Computed values

r²SCAN+rVV10 predicts that perovskite CaTiO3 with 2 Ba for Ca and 2 Hf for Ti in 8 formula units (one quasi-random cell, stress-free, space group Cc, pseudocubic axes a ≤ b ≤ c) (remark: not checked against measurements) has a lattice constant a of 3.898 Å, a lattice constant b of 3.898 Å, a lattice constant c of 3.961 Å and a volume per formula unit of 60.18 Å³. PBEsol on HSE06 geometries gives interstitial H (charge +1; 0.1 Å into the amorphous SiO2 from the interface; nearest its centre are H at 0.0 Å, Si at 1.5 Å and O at 2.4 Å) in a stack of SiO2 on Si(110) (remark: atoms' shifts narrowly missed their lab check; one small model of the interface; atoms move off their sites) an initial-state Si 2p binding-energy shift caused by the defect (one atom 3.6 Å from the defect's centre) of 0.26 eV, an initial-state O 1s binding-energy shift caused by the defect (one atom 3.8 Å from the defect's centre) of 0.40 eV and an initial-state Si 2p binding-energy shift caused by the defect (one atom 3.8 Å from the defect's centre) of 0.54 eV. G0W0@ωB97X-D3(BJ)//ωB97X-D3(BJ) predicts that gaseous H2 (name: hydrogen) has a binding energy of occupied level 1 (counted from the highest, with levels of like energy grouped) of 16.2 eV. PBEsol ΔSCF on r²SCAN+rVV10 geometries predicts that a surface W atom (bonded to H, O and 10 W, and to O of the adsorbate; 1.1 Å below the adsorbate-free surface's top heavy atom) beside the adsorbed product of the step MeOH → OMe* + H* (MeOH dissociates at a bond to H) on O-covered W(110) (0.50 ML, threefold sites, 2×1) (at a coverage of 0.88/nm²) (remark: its lab check passed, but had no case like this; the product may have lower forms) has a core-level W 4f7/2 binding energy (from the Fermi level, calibrated to one measured line) of 31.72 eV and a core-level W 4f7/2 binding-energy shift (relative to the substrate's own line) of 0.33 eV.